First-principles data

CF4 adsorbed on Si(100)-(2×1), with one F on each dimer atom, coverage 0.85 per nm², intact
functional: r2SCAN+rVV10
shortest nonbonded distance from adsorbate F to surface F: 2.79 Å
largest change in C-F bond length on adsorption: 0.018 Å